Simulation summary

Se<sub>8</sub>V<sub>3</sub>W [#8]
functional: r²SCAN+rVV10 shifted to the HSE06 gap
n<sub>∞</sub>: 3.92
clamped-ion dielectric permittivity ε(∞): 15.4
n(589 nm): 3.88
long-wavelength refractive-index anisotropy: 0.966
birefringence (λ = 589 nm): 0.698
lowest photon energy with direct absorption coefficient α<sub>dir</sub> ≥ 1 μm⁻¹: 0.81 eV

S<sub>7</sub>Sb<sub>2</sub>Zr<sub>2</sub> [#44]
functional: r²SCAN+rVV10
CBM effective mass: 1.10 m_0

AlMgPd<sub>2</sub> [#123]
functional: DFT-r2SCAN
average volume of magnesium atoms by Bader partitioning: 5.6 Å3
average volume of palladium atoms by Bader partitioning: 24.0 Å3
average volume of aluminum atoms by Bader partitioning: 6.4 Å3

WCoNiRu [Pmmm]
functional: DFT-r2SCAN
density of states at the Fermi level with spin-orbit coupling: 0.51 per eV per atom
spin-orbit-corrected cohesive energy E<sub>coh</sub>: 5.70 eV/atom

Ge<sub>2</sub>Rh<sub>2</sub>Y [#129]
functional: DFT-r2SCAN
Re(ε) at 633 nm: -4.4
imaginary part of the dielectric function at 633 nm: 17

FRbSeTl<sub>2</sub> [#11]
functional: r²SCAN+rVV10
CBM effective mass: 0.45 m_0

YSc5Zn6 [Immm]
functional: DFT-r2SCAN
lightness (L*): 75
colour parameter a*: 1
b* coordinate in CIELAB colour space: 2
C* value in CIELAB color space: 3

HfNi<sub>4</sub>Sb<sub>4</sub>Zr<sub>2</sub> [#121]
functional: DFT-r2SCAN
NN Hf–Ni separation: 2.56 Å
NN Ni–Sb separation: 2.59 Å
NN Zr–Ni separation: 2.59 Å

AgNa<sub>2</sub>NiO<sub>4</sub> [#10]
functional: r²SCAN+U
hole effective mass along the c axis: 0.86 m_0
hole effective mass along [010]: 2.2 m_0
hole effective mass along a*: 13 m_0

Ga<sub>2</sub>In<sub>2</sub>MgSr [#164]
functional: DFT-r2SCAN
NN In–Ga separation: 2.78 Å
NN Mg–In separation: 3.15 Å
NN Sr–Ga separation: 3.49 Å

Mn<sub>5</sub>Ta<sub>4</sub>Zr [#123]
functional: DFT-r2SCAN
4d orbital population per Zr atom (occupied states): 3.2
centroid of the occupied Zr 4d PDOS (E<sub>F</sub> = 0): -1.99 eV
5d orbital population per Ta atom (occupied states): 4.0
centroid of the occupied Ta 5d PDOS (E<sub>F</sub> = 0): -2.56 eV
3d orbital population per Mn atom (occupied states): 6.0
centroid of the occupied Mn 3d PDOS (E<sub>F</sub> = 0): -1.53 eV

Zr3PtCu2Al3 [P-62m]
functional: DFT-r2SCAN
V/N: 16.9 Å³/atom